Simulation summary

Y3TaN4 [Cmmm, orthorhombic] | optB88-vdW | formation enthalpy -1.81 eV per atom
super-Cmcm InSb, +2.4% strain along the [100] axis, no transverse cell relaxation | HSE06 | calculated bandgap energy 0.00 eV; vs observed: unstrained InSb (sphalerite, F-43m): band gap 0.17 eV (300 K, direct)
HfIrSn [F-43m, cubic] | LDA | bulk modulus 179 GPa
MoPt [P4/mmm] | PET-OMat-S (machine-learned potential) | average volume per atom 15.4 Å³/atom
GaTaO4 [Cmmm], +3% uniaxial strain along [010] | optB88-vdW | calculated lowest direct band-gap energy E_dir 2.010 eV
ScCuCo2C [P4/mmm, tetragonal] | r²SCAN (remark: doubtful: the cells may be in different spin or electronic states, so their differences needn't come from the stated change) | density of electronic states g(E) within roughly 0.4 eV on either side of the Fermi level 0.672 states/eV per atom | maximum zone-centre vibrational frequency of the computational cell 696.9 cm⁻¹
Co8RhPt [P4/m, tetragonal] | HSE06 | average volume per atom 12.8 Å³/atom
ordered Cd0.75Zn0.25O [P-43m, cubic], +1% (110) biaxial strain | WC | elastic strain energy 1.216 meV atom⁻¹ | average in-plane stress (σ_xx + σ_yy)/2 (tensile > 0) 1.350 GPa
ordered AlP0.5As0.5 [P-4m2, tetragonal], -2% (110) biaxial strain | r²SCAN | lattice parameter a 3.940 Å | c 10.92 Å | calculated density 3.135 g/cm^3 | average nearest-neighbor distance ⟨d_NN⟩ 2.390 Å | shortest Al–neighbor distance in the first coordination shell 2.369 Å | longest Al–neighbour distance in the first coordination sphere 2.425 Å
Ca2PbS3 [P-3m1] | GGA-PBEsol | bulk modulus 61 GPa
Pt4Pd3Si [I4/mmm, tetragonal] | r²SCAN | calculated bandgap energy 0.00 eV
hcp Rh [P63/mmc, hexagonal], pressurized to 12 GPa | GGA-PBEsol | ρλ along the c-axis 2.591 10⁻¹⁶ Ω m²
ScPtAg2 [P4/mmm, tetragonal], pressurized to 10 GPa | PBEsol+SOC | calculated bandgap energy 0.00 eV
ThCr2Si2-type LaCo2P2 [I4/mmm], at 6 GPa | GGA-PBEsol | magnetization M 0.17 μB/atom; vs observed: LaCo2P2 (tetragonal, I4/mmm) at ambient pressure: saturation moment per atom 0.156 μB (magnetic measurement)
TaAu [P4/mmm, tetragonal], constrained to the TaPt lattice | HSE06 | calculated bandgap energy 0.00 eV
Ti2RuZn [P4/mmm], -1% uniaxial strain along [001] | HSE06 | calculated bandgap energy 0.00 eV
Ga2Te3 [I41md, tetragonal], +0.75% (001) biaxial strain | LDA | calculated bandgap energy 0.80 eV; vs observed: unstrained Ga2Te3 (F-43m): band gap 1.1 eV (298 K)
IrCu5 [R32, rhombohedral] | r²SCAN | density of electronic states g(E) within roughly 0.2 eV on either side of the Fermi level 0.441 states/eV per atom | direction-averaged Drude plasma frequency 4.185 eV | free-carrier plasma energy in the ab plane 4.374 eV | free-carrier plasma energy in the c direction 3.778 eV | ρ_0λ averaged over transport directions 13.41 10⁻¹⁶ Ω m² | ρλ perpendicular to the c-axis 12.66 10⁻¹⁶ Ω m²
Cu2ScInW4O16 [C2, monoclinic] | SevenNet-0+D3(BJ) (machine-learned potential) | average volume per atom 11.8 Å³/atom
ZnGeN2 [R-3m, rhombohedral] | PET-OMat-S (machine-learned potential) | formation enthalpy 0.18 eV per atom
Y2SiMoO8 [I-4] | GGA-PBEsol | effective mass of electrons 2.46 mₑ
chalcopyrite CuBS2, +4.5% strain along the [001] axis, no transverse cell relaxation | PBEsol+D3 | elastic strain energy 15.43 meV atom⁻¹ | applied uniaxial stress (σ > 0 for tension) 7.824 GPa
KNaSe [P4/nmm] | r²SCAN (remark: without LO-TO splitting) | top zone-centre optical mode 211 cm⁻¹
beta-Bi2Ti4O11, -1% (001) biaxial strain | AM05 | calculated bandgap energy 2.14 eV; vs observed: unstrained Bi2Ti4O11 (monoclinic, C2/c): optical gap 3.24 eV (powder, UV-Vis diffuse reflectance)